the Ba4Zr3O10 member of the Ruddlesden-Popper homologous series (film, (001) orientation, -2% biaxial strain, space group No. 64 (Cmce)) was studied in r2SCAN+rVV10 (remark: not checked against measurements; the Ruddlesden-Popper cell can't hold tilts that may lower it), where its share of O in the valence band edge equals 0.98, its share of Zr in the conduction band edge equals 0.90 and its share of Ba in the conduction band edge equals 0.06.
Within r2SCAN+rVV10, NaTaO3 perovskite ((110) film at +2% biaxial strain, space group Pna21) (remark: not checked against measurements) is found to have a share of O in the valence band edge of 0.99, a share of Ta in the conduction band edge of 0.95 and a share of O in the conduction band edge of 0.05.
Within r2SCAN+rVV10, CaTiO3 (perovskite, 8 f.u. cell, 6 Nd in place of Ca, 6 Al in place of Ti) (one quasirandom cell, free-standing (stress-free), SG Pm) (remark: not checked against measurements; 4f levels left out) is found to have a share of O in the valence band edge of 0.95, a share of Ti in the conduction band edge of 0.83 and a share of O in the conduction band edge of 0.15.
Within r2SCAN+rVV10, TiO2:La,W (rutile, 2 La_Ti + 1 W_Ti in 16 f.u.) (energetically preferred among sampled configurations, mechanically free, P1 structure) (remark: not checked against measurements; the rutile cell is partly reconstructed; the rutile cell can't hold a distortion that may lower it) is found to have a share of O in the valence band edge of 0.97, a share of Ti in the conduction band edge of 0.84, a share of O in the conduction band edge of 0.08 and a share of W in the conduction band edge of 0.07.
anatase TiO2 with 1 In for Ti and 1 Sb for Ti in 16 formula units (lowest arrangement found, stress-free, space group P1) was studied in r2SCAN+rVV10 (remark: not checked against measurements), where its share of O in the valence band edge equals 0.95 and its share of Ti in the conduction band edge equals 0.97.
Within r2SCAN+rVV10, (In, Nb) co-doped BaTiO3 perovskite (1 In and 1 Nb on Ti sites per 8 f.u.) (lowest-energy configuration found, relaxed to zero stress, space group Cm) (remark: not checked against measurements) is found to have a share of O in the valence band edge of 0.99, a share of Ti in the conduction band edge of 0.68, a share of Nb in the conduction band edge of 0.21 and a share of O in the conduction band edge of 0.10.
Within r2SCAN+rVV10, Pb-doped SrTiO3 perovskite (1 Pb replacing Sr per 8 f.u.) (stress-free, space group R3) (remark: not checked against measurements) is found to have a share of O in the valence band edge of 0.97, a share of Ti in the conduction band edge of 0.92 and a share of O in the conduction band edge of 0.05.
Within r2SCAN+rVV10, 8-formula-unit perovskite BaTiO3 supercell with 2 K for Ba and 2 Ta for Ti (space group Cm, single quasi-random configuration, relaxed stress-free cell) (remark: not checked against measurements) is found to have a share of O in the valence band edge of 0.99, a share of Ti in the conduction band edge of 0.57, a share of Ta in the conduction band edge of 0.33 and a share of O in the conduction band edge of 0.09.